Simulation summary

At the HSE level, hexagonal Ba₂PbBr₃I₃ (P6̄2m, #189) shows a computed E_gap of 3.77 eV.
According to r²SCAN, tetragonal YScCu₂O₂Se₂ (P4mm, #99) has a computed E_gap of 1.43 eV.
At the HSE level, rhombohedral Sr₂La₂NiW₂O₁₂ (R3̄m, #166) (at 5 GPa) shows a computed E_gap of 3.89 eV.
At the vdW-DF-C09 level, monoclinic SnGeBi₄Te₈ (Cm, #8) (-1.5% uniaxial deformation along [010]) shows a computed E_gap of 0.17 eV.
According to QSGW, hexagonal SbSeBr (antimony selenide bromide) (P6₃mc, #186) (with the lattice vectors of SbSeCl) has a computed E_gap of 1.61 eV. Experiment gives unstrained SbSeBr (SbSI type, Pnma) a band gap of 1.84 eV.
At the HSE level, Ga2AlSb2P (Imm2) shows a computed E_gap of 1.26 eV.
According to AM05, trigonal Y₃PSb₂ (P3̄m1, #164) (biaxially strained by +1.5% in the (0001) plane, cell otherwise fixed) has a computed E_gap of 0.00 eV.
According to GGA-PBEsol, BeCd2Te3 (Cmc21) has a computed E_gap of 1.41 eV.
According to TPSSh, monoclinic Mg₆Te₅Se (C2/m, #12) (ε = -3.6% along [010], all other strain components zero) has a computed E_gap of 1.08 eV.
At the r²SCAN+rVV10 level, Y4Sb3S (Pmm2) (on the lattice of Y4Sb3Se) shows a computed E_gap of 0.00 eV.
According to LDA (VWN), orthorhombic PbCd₂SnS₄ (Pmmm, #47) has a computed E_gap of 0.00 eV.
At the r²SCAN level, trigonal Hf₃Zr₆Ti₃Fe₂Se₄ (P31m, #157) (at 6 GPa) shows a computed E_gap of 0.00 eV.
According to HSE, orthorhombic BiSbO₄ (bismuth antimonate) (Cmc2₁, #36) has a computed E_gap of 3.71 eV.
At the HISS level, CoCu4Ag4 (I4/mmm) (remark: not the ground state) shows a computed E_gap of 0.00 eV.
At the r²SCAN level, trigonal SrHfTeO₆ (P312, #149) shows a computed E_gap of 3.50 eV.
At the HSE level, tetragonal CrO (chromous oxide) (P4₂/mmc, #131) (ε_biax = -0.8% in the (001) plane) shows a computed E_gap of 3.09 eV.
According to LDA, tetragonal MnCo₃Fe₂Ni₂ (P4̄m2, #115) (remark: not the ground state; doubtful) has a computed E_gap of 0.00 eV.
At the PBEsol+DMFT level, Rh2CoGe (I4/mmm) (on the lattice of Rh2CoSn) shows a computed E_gap of 0.00 eV.
According to PBEsol+DMFT, La2Ni4Al3Si (P-4m2) (on the lattice of La2Pd4Al3Si) has a computed E_gap of 0.00 eV.
According to HSE, tetragonal CsRbPtCl₄Br₂ (I4̄m2, #119) has a computed E_gap of 2.89 eV.
At the r²SCAN+rVV10 level, tetragonal Pb₂Sc₂O₅ (P4/mmm, #123) shows a computed E_gap of 1.09 eV.
According to HSE, monoclinic MgCd₃Se₄ (C2/m, #12) (+3% uniaxial deformation along [100]) has a computed E_gap of 0.61 eV.
According to HSE, tetragonal Cs₂PbHgCl₆ (I4/mmm, #139) has a computed E_gap of 2.21 eV.
According to WC, trigonal HgZn₂SeTe₂ (P3m1, #156) has a computed E_gap of 0.00 eV.
According to GGA-PBEsol, Ba2Al2O5 (P4/mmm) has a computed E_gap of 1.14 eV.
According to r²SCAN, cubic LiLuNiPb (F4̄3m, #216) (biaxially strained by +1.5% in the (001) plane, cell otherwise fixed) has a computed E_gap of 0.31 eV.
According to r²SCAN, monoclinic CaPbCu₄O₆ (P2₁/m, #11) has a computed E_gap of 0.00 eV.
According to LDA, GeFBr (C2/m) has a computed E_gap of 2.53 eV.
According to r²SCAN, monoclinic RbAuTeSe₂ (C2/c, #15) (with the lattice vectors of CsAuTeSe₂) has a computed E_gap of 1.30 eV.
At the WC level, orthorhombic Ag₂HgGeSe₄ (Pmn2₁, #31) (biaxially strained by +2% in the (001) plane, cell otherwise fixed) shows a computed E_gap of 0.00 eV.
At the GW (G0W0@PBE) level, tetragonal GeSiO₄ (P4̄2₁m, #113) (ε_biax = +1.6% in the (100) plane) shows a computed E_gap of 5.12 eV.
According to LDA, Ag2CuAl5 (Cmmm) (-0.75% biaxial strain in the (010) plane) has a computed E_gap of 0.00 eV.